With HSE06-D3(BJ)//r2SCAN+rVV10, we obtain for the etch step (*N)2SiF2 + HF(g) + HF(g) → (*N)SiF3 + *NH + HF(g) (HF breaking the Si-N back bond, with a second HF as the proton's relay; once the site has reacted with 1 HF) on amorphous Si3N4 with 4.3 NH2 and 4.3 NH per nm² (at the Si that starts bonded to F at 1.59, F at 1.60, N at 1.71 and N at 1.73 Å, whose 1.71 Å bond breaks, 1.16 nm² cell) (remark: not checked against measurements; one patch of a glass that a learned potential made; one site of one small amorphous model; the surface is metastable, as it has a lower form) a net energy change from separated reactants to separated products at the best site located of -1.39 eV.
Calculations on the conversion of adsorbed CH3CH2I to adsorbed CH2CH2I plus adsorbed hydrogen on Ru(0001) covered beforehand by 1.3 DMBD per nm² (1.59 nm² cell, dmbd: 2,3-dimethylbutadiene) with rev-vdW-DF2 (remark: this method missed its lab check on clean surfaces' barriers; a reactant or product has no intact minimum; the clean surface's cell may differ in width; the clean surface's value is doubtful; further bonds break past the saddle) yield a ΔEa,app (covered − clean), with gas-phase reference states of 0.18 eV.
Calculations on a vacancy–vacancy defect pair (V_O–V_O) in monoclinic HfO2 (space group P2_1/c, #14) (4-fold Hf-coordinated O site (mean distance 2.20 Å) and 4-fold Hf-coordinated O site (mean distance 2.20 Å), total magnetic moment 0 μB for q = -2 and 1 μB for q = -3) with DD-r2SCAN (remark: the spin is unsure; a lower electronic state was found) yield a (-2/-3) thermodynamic transition level above the valence band edge of 6.12 eV and a (-2/-3) thermodynamic transition level below the conduction band edge of 0.46 eV.
Calculations on a slab model of the tetragonal Hf0.5Zr0.5O2 (101) surface (P42/nmc, free-standing, 6 cation layers) (indexed on a 3.6 × 3.6 × 5.2 Å cell, Hf and Zr in alternate planes, with 2 H2O taken up on each face, doped with 1 Ti for Hf per 45 Å² cell, dopants in the second cation layer at the face with the higher vacuum level before doping) with LDA on r2SCAN+rVV10 geometries (remark: the same calculation in r2SCAN+rVV10 missed its lab check; the doped film is only metastable with the dopants in the middle) yield a segregation energy relative to the slab center (negative = favorable) of -0.089 eV per Ti.
Calculations on gaseous GaMe(hfac) (name: (hexafluoroacetylacetonato)(methyl)gallium) with G0W0@ωB97X-D3(BJ)//ωB97X-D3(BJ) (remark: not checked against measurements) yield a negative of the energy of occupied level 7 relative to vacuum, counted from the highest, degenerate levels grouped of 13.4 eV, a negative of the energy of occupied level 8 relative to vacuum, counted from the highest, degenerate levels grouped of 14.0 eV, a negative of the energy of occupied level 9 relative to vacuum, counted from the highest, degenerate levels grouped of 14.5 eV, a negative of the energy of occupied level 10 relative to vacuum, counted from the highest, degenerate levels grouped of 14.7 eV, a negative of the energy of occupied level 11 relative to vacuum, counted from the highest, degenerate levels grouped of 15.0 eV and a negative of the energy of occupied level 12 relative to vacuum, counted from the highest, degenerate levels grouped of 15.5 eV.
Calculations on the band of the bend of CH bonded to two C and Ru (mixed with the Si-O stretch of OH bonded to Ru and Si; the 5th highest in wavenumber of 5 such; 7 modes per cell) at the reacting site before the step O-Ru(C5H5)* + H2O → O-Ru(OH)* + CpH (earlier: RuCp2 binds at O-H and loses Cp as CpH) on α-cristobalite SiO2(101) with 4.9 single silanols per nm² (1.6 nm² cell) with PBEsol (remark: such values missed their lab check in r2SCAN+rVV10) yield an intensity-weighted harmonic frequency ΣI_iω_i/ΣI_i of 827 1/cm.
With r2SCAN+rVV10//rev-vdW-DF2, we obtain for the reaction SiH2I2* → SiH2I* + I* on Si-terminated IrSi(011) (axes b < a < c) precovered with 4.4 PF3 per nm² (lateral cell area: 1.57 nm²) (remark: the same calculation in rev-vdW-DF2 missed its lab check on clean surfaces' barriers; an adsorbed state may be short-lived) a reverse activation energy relative to the separately adsorbed products of 1.65 eV.
Calculations on the reaction NiCl2* + H* → NiCl* + HCl* on Al-terminated Ni2Al3(10-11) with RPBE//rev-vdW-DF2 (remark: this method puts whole depositions too far uphill) yield a ΔE of reaction with adsorbates at infinite separation of 1.85 eV.
Calculations on a Ga atom (bonded to 4 O at 1.80 to 1.90 Å) in amorphous Ga-Zn oxide (Ga:Zn = 5:1) (defect-free, quenched sample 8) with LAK on r2SCAN geometries (remark: such values missed their lab check; a learned potential made the glass) yield a C_Q(⁷¹Ga) of -12.3 MHz.
Calculations on a Ga vacancy near the SiO2/GaN(1-100) interface (d = 1.5 Å from interface 2 into GaN, NN: 4 N) with r2SCAN (remark: one site in one model; the same calculation in HSE06 missed its lab check) yield a (0/-1) charge transition level above the VBM of GaN of 0.84 eV and a (-1/-2) charge transition level above the VBM of GaN of 1.29 eV.
With RPBE on r2SCAN+rVV10 geometries, we obtain for a ferroelectric Pca2_1 Hf0.5Zr0.5O2(001) film sandwiched between Ta-terminated TaN(111) electrodes under short-circuit conditions (8-cation-layer single-domain film, chemically ordered alloy, rock-salt TaN electrodes strained to match it, abrupt interfaces, polarization relative to cubic fluorite, N-enriched top interface (1/2 atom added per outermost cation), polarized toward the bottom electrode) (remark: not checked against measurements; an electrode reconstructed; an electrode reconstructed in the reference capacitor; includes any change in the interface's reconstruction) an energy of the N-enriched interface relative to the stoichiometric one (N2 reservoir at 0 K, no corrections) of -3.30 eV per N added.
Calculations on an O atom (bonded to 2 In and 2 Zn; 2.75 Å from the defect) at interstitial H (charge -1; as H on metal; nearest metals In at 1.9 Å, In at 2.0 Å, Zn at 2.8 Å, In at 2.9 Å and Zn at 3.1 Å) in indium zinc oxide (amorphous, 1 In per 2 Zn) with LAK on r2SCAN geometries (remark: such values missed their lab check; a learned potential made the glass; usually not the lowest form at this charge) yield a C_Q (e²qQ/h) of ¹⁷O of -2.74 MHz.
Calculations on a vacant O lattice site in monoclinic ZrO2 (neutral defects on four-coordinate oxygen sites, 1 × 10^20 per cm³, orientationally averaged) with HSE06 (partly with r2SCAN force constants) + T-matrix and Boltzmann transport (remark: the same calculation in r2SCAN missed its lab check; the host's anharmonic force constants fit less well than usual; a lower structure may have been missed; this charge state may not be the stable one) yield a phonon thermal conductivity at 200 K of 16.1 W m⁻¹ K⁻¹, a phonon thermal conductivity at 400 K of 7.66 W m⁻¹ K⁻¹ and a phonon thermal conductivity at 600 K of 5.30 W m⁻¹ K⁻¹.
Calculations on intergranular diffusion of Si in fcc Ir along the (321)[-111] symmetric tilt CSL boundary (Σ7) with PBEsol (remark: the same calculation in r2SCAN missed its lab check) yield a segregation energy relative to the most stable site in bulk Ir (negative = favourable) of -0.96 eV.
Calculations on the reaction 1/2 Br2(g) → Br(surface) on Br-covered Si(111) at 11.7 Br atoms/nm², starting from the clean (2×2) reconstruction with adatoms and rest atoms (A = 1.53 nm² per surface cell) with r2SCAN+rVV10 (remark: this method missed its lab check on metals; a rebuilt layer, which a real surface needn't reach; this coverage is unstable against its neighbours, or a lower structure was missed) yield an avg. reaction energy, zero to current coverage of -1.80 eV and a coverage-averaged reaction energy, 10.4 nm⁻² → this coverage of 0.20 eV.
Calculations on a rutile TiO2/SnO2 (101) superlattice (layers alternately 1 and 3 cation planes thick, stress-free, space group Pc, axes in the ideal rutile setting) with r2SCAN+rVV10 (remark: not checked against measurements) yield a unit-cell dimension a of 4.704 Å, a unit cell parameter b of 4.714 Å, a c-axis lattice constant of 3.147 Å, a unit-cell volume per formula unit (V/Z) of 34.88 Å^3 and a maximum deviation of the cell angles from 90° of 0.1 deg.